Calculated properties

PBEsol predicts that monoclinic TaTi3Si3Ge in Pm, no. 6 has a d_min(Ta–first shell) of 2.576 Å and a longest Ta–X distance (X = first-shell neighbor) of 2.944 Å.

PBEsol predicts that monoclinic HfTaNbN3 in P21/m, no. 11 has a d_min(Ta–first shell) of 2.134 Å and a longest Ta–X distance (X = first-shell neighbor) of 2.257 Å.

PBE gives monoclinic TiTa2IrCo8 in Cm, no. 8 a d_min(Ta–first shell) of 2.551 Å and a longest Ta–X distance (X = first-shell neighbor) of 2.656 Å.

PBE predicts that monoclinic ordered Ta0.25Nb0.75N in Pm, no. 6 (uniaxial strain ε = -0.5% along [010]) (remark: doubtful: the cell may not be fully relaxed) has a d_min(Ta–first shell) of 2.096 Å and a longest Ta–X distance (X = first-shell neighbor) of 2.126 Å.